Calculated properties

At the PET-OMat-S+D3(BJ) (machine-learned potential) level, InGa3Al3Sb7 (R3m) shows a C44 of 23.47 GPa, a Poisson's ratio (Hill) of 0.275, an empirical Vickers hardness estimate of 3.974 GPa, a longitudinal wave speed cL in a polycrystal of 4.119 km s⁻¹, an isotropic aggregate VS of 2.293 km s⁻¹ and a Debye temperature derived from elastic moduli of 245.2 K.

At the PET-OMat-S (machine-learned potential) level, Ti4GaAlN2 (P-6m2) shows a C44 of 118.3 GPa, a Poisson's ratio (Hill) of 0.211, a longitudinal wave speed cL in a polycrystal of 7.582 km s⁻¹, an isotropic aggregate VS of 4.590 km s⁻¹ and a Debye temperature derived from elastic moduli of 638.9 K.